Computed values

According to r²SCAN, Ta5Nb2Co6 in R-3m has a Ta 5d PDOS per atom integrated over occupied states of 4.1, a centre of gravity of the occupied Ta 5d states with respect to the Fermi energy of -2.52 eV, a Nb 4d PDOS per atom integrated over occupied states of 4.4, a centre of gravity of the occupied Nb 4d states with respect to the Fermi energy of -2.43 eV, a Co 3d PDOS per atom integrated over occupied states of 7.8 and a centre of gravity of the occupied Co 3d states with respect to the Fermi energy of -2.18 eV.